Computed values

At the r2SCAN level, C migration by the interstitial mechanism in CoSi (P213) (remark: not checked against measurements) shows a migration barrier for diffusion in three dimensions (without zero-point energy) of 0.63 eV and a migration barrier for diffusion in three dimensions (with zero-point energy) of 0.60 eV.
According to HSE06 (partly with r²SCAN force constants) + T-matrix and Boltzmann transport, niobium on the carbon site (Nb_{C}) in 4H-silicon carbide (P63mc) (4H polytype, C k site, charge state +1, Nb relaxed off-site, free-carrier scattering neglected, defect concentration 1×10²⁰ cm⁻³) (remark: the same calculation in r2SCAN missed its lab check on dopants that give free carriers; from a small supercell, whose images affect the defect strongly) has a mean phonon-defect scattering rate from the mass change alone (2 THz) of 0.72 ns⁻¹, a mean phonon-defect scattering rate from the mass change alone (3 THz) of 5.1 ns⁻¹, a mean phonon-defect scattering rate from the mass change alone (4 THz) of 28 ns⁻¹, a mean phonon-defect scattering rate from the mass change alone (6 THz) of 350 ns⁻¹, a mean phonon-defect scattering rate from the mass change alone (8 THz) of 95 ns⁻¹ and a mean phonon-defect scattering rate from the mass change alone (12 THz) of 70 ns⁻¹.
At the RPBE//r²SCAN+rVV10 level, the reaction H* + H* → H2(g) (recombinative desorption) at the two atoms of one dimer (Ge-H and Ge-H) on H/Ge(001)-(2×1) (2.56 nm² simulation cell) (remark: not checked against measurements) shows a reaction energy (to the separated products) of 0.86 eV, a reaction energy (to the adsorbed products, before desorption) of 0.88 eV and a desorption energy of the gaseous product of -0.02 eV.
At the HSE06 on r²SCAN+rVV10 geometries level, Sc,Ta co-doped antipolar orthorhombic Pbca Hf0.5Zr0.5O2 with 3.12% Sc and 3.12% Ta on the cation sites (fully relaxed, single Hf15Zr15ScTaO64 SQS) (remark: not checked against measurements) shows a highest filled level relative to the polar Pca21 phase's (aligned at the anions) of -0.12 eV and a lowest empty level relative to the polar Pca21 phase's (aligned at the anions) of -0.11 eV.
At the r2SCAN level, an O atom (neighbours Zn at 1.90 Å (which has 4 O), Zn at 1.94 Å (4 O), In at 2.08 Å (4 O); 3.11 Å from the defect) at an O vacancy (charge +1; the missing O was bonded to 3 In; nearest metals In at 2.1 Å, In at 2.2 Å, In at 2.6 Å, In at 3.3 Å and Zn at 3.5 Å) in amorphous In-Ga-Zn oxide (In:Ga:Zn = 2:1:2) (remark: a learned potential made the glass; this form is never the stable one in HSE06) shows a net s spin on the atom (in its PAW sphere) of 0.005 electrons and a net p spin on the atom (in its PAW sphere) of 0.049 electrons.
According to r2SCAN, Cl occupying Si sites at the (211) twin boundary of C11b WSi2 (A = 0.85 nm² per solute) (remark: not checked against measurements) has a Rice-Wang change in the work of separation per solute atom (negative if embrittling) (solute left where the cleavage finds it) of -2.72 eV, a change in the work of separation per area (solute left where the cleavage finds it) of -0.51 J/m² and a free-surface segregation energy from a substitutional site in bulk WSi2 (negative if bound) (solute left where the cleavage finds it) of -4.65 eV.
At the transition-state theory on optB88-vdW//r²SCAN+rVV10 (no better than guessing on published processes) level, the initial uptake of methoxo(methyl)bis(methylcyclopentadienyl)hafnium after the inhibitor pyridine (100 Pa; a layer with a one-molecule gap in each cell wherever it stays) on bare Cu(111) versus amorphous SiO2 with 4.1 OH per nm² (precursor at 10 Pa) (remark: r2SCAN+rVV10 missed its lab check on sticking probabilities; first steps on ideal surfaces, not a film's selectivity; one patch of a glass that a learned potential made; the limits are for a further step that takes 1 s or no time; the reference surface relaxed to a lower form; the slab has a lower form; this approach missed its lab check on selectivity; uptake on Cu(111) may be too low) shows a lower limit of log10 of the uptake rate on Cu(111) over that on SiO2 (150 °C) of -10.3, a lower limit of log10 of the uptake rate on Cu(111) over that on SiO2 (250 °C) of -9.7, a lower limit of log10 of the uptake rate on Cu(111) over that on SiO2 (350 °C) of -9.2, a upper limit of log10 of the uptake rate on Cu(111) over that on SiO2 (150 °C) of -2.1, a upper limit of log10 of the uptake rate on Cu(111) over that on SiO2 (250 °C) of -3.1 and a upper limit of log10 of the uptake rate on Cu(111) over that on SiO2 (350 °C) of -3.6.
At the r2SCAN level, interstitial O at the Σ5 (310)[001] symmetric tilt grain boundary in CsCl-type IrAl (one solute atom per 0.85 nm²) (remark: not checked against measurements) shows a segregation energy from an interstitial site in bulk IrAl (negative if bound) (most stable site) of -3.22 eV.
According to PBE0-D3(BJ), the gas-phase reaction SnH3Cl → SnH3 + Cl has a bond dissociation enthalpy at 298 K of 384.4 kJ/mol and a reaction entropy at 298 K and 1 bar of 129 J/(mol K).
At the transition-state theory with Eckart tunneling on ωB97M-V//ωB97X-D3(BJ) level, the gas-phase protolysis TaCl5 + HN(CH3)2 → Ta(N(CH3)2)Cl4 + HCl (remark: this method missed its lab check on rates; the pair may be trapped as a complex) shows a log10 of the reaction probability per collision (100 °C, high-pressure limit) of -10.1, a log10 of the reaction probability per collision (200 °C, high-pressure limit) of -9.1, a log10 of the reaction probability per collision (300 °C, high-pressure limit) of -8.3 and a log10 of the reaction probability per collision (400 °C, high-pressure limit) of -7.8.
According to r²SCAN+rVV10, the reaction H2(g) + Cl* → H* + HCl(g) (exchange with a surface group; the two bonds swap partners) at a surface Ge atom next to Si on Cl-covered Si(001)-2×1 (2.36 nm² cell) (remark: not checked against measurements; other bonds change too) has an activation barrier (from the adsorbed state) of 1.72 eV, a transition-state energy (relative to the separated reactants) of 1.69 eV and a reverse barrier (from the adsorbed products) of 1.30 eV.
According to DD-RSH-CAM, zirconium on the gallium site (Zr_{Ga}) in CuAu-I Ga0.5Al0.5As (atomically ordered alloy) (remark: this method missed its lab check on levels) has a zero phonon line (hole capture at charge 0) of 1.27 eV, a relaxation energy (hole capture at charge 0) of 0.11 eV, an emission peak if radiative (hole capture at charge 0) of 1.17 eV and an emission width at 300 K (hole capture at charge 0) of 0.18 eV.
According to r²SCAN-D4/SMD//B3LYP-D4, SiO2 etching by aqueous OH⁻ plus N(CH3)4⁺ (cluster Si(OH)F2-OSiH3, Si-O bond broken) (associative mechanism, 3 additional explicit waters, preformed etchant complex at 1 mol/L) (remark: this method missed its lab check) has a Gibbs energy of the reactant complex relative to the separated reactants (25 °C) of -43.5 kJ/mol, a Gibbs energy of the first transition state relative to the separated reactants (Si-O forms and 2 H transfers, 25 °C) of 6.0 kJ/mol, a Gibbs energy of the intermediate relative to the separated reactants (adduct, 25 °C) of -57.0 kJ/mol, a Gibbs energy of the second transition state relative to the separated reactants (Si-O breaks, 25 °C) of -10.6 kJ/mol and a Gibbs energy of the product complex relative to the separated reactants (25 °C) of -42.3 kJ/mol.
According to r2SCAN, an O atom (bonded to 2 In and 1 Zn; 2.76 Å from the defect) at an O vacancy (charge 0; the missing O was bonded to 1 In, 1 Ga and 2 Zn; nearest metals Zn at 1.5 Å, Ga at 2.0 Å, Zn at 2.3 Å, In at 2.9 Å and Ga at 3.3 Å) in non-crystalline InGaZnO4 (remark: such values missed their lab check; a learned potential made the glass; the sign means little, as η is near 1) has a quadrupole coupling C_Q of ¹⁷O of 4.00 MHz and a field-gradient asymmetry η of 0.97.
According to r2SCAN, O at the Rh(111)/TiN(111) coincidence interface with Ti-terminated TiN (Γ = 1/1.00 atoms/nm², 16:13 interface supercell, twisted by 13.9°, TiN lattice strained -0.4% and -0.4%) (remark: this method missed its lab check; an idealized interface, with no sites tried inside the TiN; the conductor would break within itself first) has a Rice-Wang change in the work of separation per solute atom (negative if embrittling) (solute on the Rh fracture surface) of -0.44 eV and a change in the work of separation per area (solute on the Rh fracture surface) of -0.07 J/m².
According to rev-vdW-DF2//r²SCAN+rVV10, SiH4 on AlN(0001) where there are three F to every four outermost Al atoms (associative (non-dissociative) adsorption at 1.00 nm⁻²) (remark: not checked against measurements; the slab has an unscreened polarization field; a bond of the surface opens) has an adsorption energy (negative if bound) of -0.67 eV.
At the scalar-relativistic ωB97M-V level, the magnesium–argon neutral-atom pair in isolation (lowest potential curve found, separated-atom asymptote set to zero) (remark: not checked against measurements) shows an interaction energy (0.125 Å apart) of 10899.2 eV, an interaction energy (0.15 Å apart) of 7987.1 eV, an interaction energy (0.2 Å apart) of 4642.1 eV, an interaction energy (0.25 Å apart) of 2918.7 eV, an interaction energy (0.3 Å apart) of 1967.2 eV and an interaction energy (0.35 Å apart) of 1407.9 eV.
According to r²SCAN on r²SCAN+rVV10 geometries, a free-standing (100) slab of nonpolar orthorhombic (Pbcn) Hf0.5Zr0.5O2 with 6 cation layers (indexed with a = 4.9 Å, b = 5.7 Å, c = 5.2 Å, alternating Hf/Zr layers, coverage of 1 H2O per 30 Å² surface cell on each side) (remark: the same calculation in r2SCAN+rVV10 missed its lab check) has a surface energy (mean of both faces, relative to the crystal and free H2O at 0 K) of 0.92 J/m2 and an energy change from the bare film (per H2O taken up, negative if favorable) of -2.056 eV.
According to r²SCAN on r²SCAN+rVV10 geometries, a surface Ru atom (bonded to 6 Al and 4 Ru, and to O of the adsorbate; 0.1 Å above the adsorbate-free surface's top heavy atom) beside intact adsorbed SiMe3(OH) on bare RuAl(110) (coverage 1.00 per nm²) has a Bader charge of Ru (ground state) of -1.53 e and a Bader charge of Ru (with the core hole, counting its charge) of -1.38 e.
According to B2GP-PLYP-D3(BJ)//ωB97X-D3(BJ), electron-impact dissociative attachment of CHFCl gas forming CHCl and F⁻ (remark: not checked against measurements; a ground state's spin is unsure) has a thermochemical threshold energy at 0 K of 1.52 eV.
At the transition-state theory on HSE06-D3(BJ)//r²SCAN+rVV10 level, the reaction [C2H5O]* + HfCl4 → Cl* + [C2H5O]HfCl3 at a full inhibitor layer of ethanol (bound by EtOH + OH* → C2H5O* + H2O; 5.6 per nm²) on Cu2O(100) surface bearing 5.6 bridging OH groups per nm², representing the native oxide of copper (1.43 nm² supercell, gas pressure 10 Pa) (remark: not checked against measurements; other bonds change too; the separated products may be too high; with estimated vibrations) shows a log10 of the rate constant of desorption of the gaseous product in s⁻¹ (250 °C) of 12.7.
At the r²SCAN+rVV10 level, wurtzite AlN with 25% Sc on the cation sublattice ((0001) thin film, -1% epitaxial strain, one Al36Sc12N48 SQS supercell, lowest unconstrained path found for ferroelectric switching of 48 f.u.) shows a volume per cation site (at the transition state) of 22.55 Å³, a c/a ratio (at the transition state) of 1.608 and a computed band gap (at the transition state) of 3.81 eV.
According to r2SCAN, interstitial Ru in amorphous Ta2O5 (q = -1, ensemble mean over amorphous models, lowest-energy site in each) (remark: a learned potential made the glass; charge or spin leaves the guest in some cells) has a Bader charge of Ru of 0.37 e and a net spin moment of 1 μB.
At the HSE06 level, lanthanum on the aluminum site (La_{Al}) in yttrium aluminum garnet (YAG) (at the 16a Wyckoff position, CN = 6 (O), d_avg = 1.92 Å, Δμi = 0 for all exchanged species, referenced to the pure elements) (remark: a hybrid suits this metal reservoir poorly; not checked against measurements) shows a formation energy with Fermi level in mid gap of 1.84 eV, a most stable charge with Fermi level in mid gap of 0.00 e, a formation energy with Fermi level at valence band top (charge +2) of 1.21 eV, a formation energy with Fermi level at valence band top (charge +1) of 1.45 eV and a formation energy with Fermi level at valence band top (charge 0) of 1.84 eV.
At the LC-ωPBE-D3(BJ)/SMD//B3LYP-D4 with no outer waters level, the aqueous conversion of [Pb(NO3)2(H2O)2] (roughly pentagonal pyramidal, singlet, ligand bound by 4 O) to [Pb(NO3)2(H2O)4] (pentagonal pyramidal, singlet, ligand bound by 2 O) (balanced by liquid water; ligand, in any protonation state: nitrate) (remark: not checked against measurements; a structure keeps a stray imaginary mode) shows a standard Gibbs energy change at 25 °C of 26.1 kJ/mol.
At the HSE06 level, interstitial O2 in amorphous In-Zn-O (In:Zn = 1:3) (remark: a learned potential made the glass; not checked against measurements, and a related check on crystals missed) shows a standard deviation over sites beside voids of the transition level (0/-2) of 0.18 eV, a standard deviation over sites beside voids of the transition level (0/-1) of 0.35 eV and a standard deviation over sites beside voids of the transition level (-1/-2) of 0.14 eV.
At the rev-vdW-DF2 level, SiFCH3 adsorbed on Si-terminated NiSi2(111) (remark: this method missed its lab check) shows a formation energy (against CH4(g), SiH4(g), HF(g) and H2(g)) of -1.17 eV.
At the r2SCAN level, wurtzite AlN with 33.3% Y on the cation sublattice ((0001)-oriented film at +1% biaxial strain, single Al32Y16N48 special quasirandom structure) (remark: not checked against measurements) shows a static permittivity perpendicular to c (at fixed strain) of 10.57 and a static permittivity along c (at fixed strain) of 14.45.
At the PBE0-D3(BJ)//ωB97X-D3(BJ) (ωB97X-V for some structures) level, the gas-phase reaction MoOCl4 + SiH(OSiH3)3 → MoH(OSi(OSiH3)3)Cl4 (second reactant: a molecular model of a hydride; surface modeled: silica) (remark: not checked against measurements; a species has a lower, rearranged form) shows a reaction enthalpy at 298 K of -44.3 kJ/mol.
At the RPBE//rev-vdW-DF2 level, CH3N adsorbed on Mo(321) (remark: the same calculation in rev-vdW-DF2 missed its lab check) shows a formation energy (against CH4(g), NH3(g) and H2(g)) of 0.20 eV.
At the r²SCAN with semicore states level, an In atom (bonded to 5 O at 2.04 to 2.22 Å) in amorphous multicomponent oxide with In, Ga and Zn cations in a mole ratio of 1:4:1 (pristine structure from quench run 2) (remark: such values missed their lab check, which had only other elements; a learned potential made the glass) shows a quadrupole coupling C_Q of ¹¹⁵In of -277 MHz.
According to r2SCAN, a defect pair of a silicon vacancy and zirconium on the silicon site (V_{Si}–Zr_{Si}) in low quartz (silica) (charge 0, atom: Zr with 6 O at 1.91 to 2.79 Å, part of the defect) has a Bader charge of Zr (ground state) of 2.68 e.